Simulation summary

compound, space group, system, method, mean NN distance [Å], extent of the slab's atomic coordinates along the surface normal [Å], smallest interatomic separation [Å]
GaAlNAs, P3m1, "(11-20) surface, 5.4 Å film", DFT (PBE), 2.016, 4.577, 1.815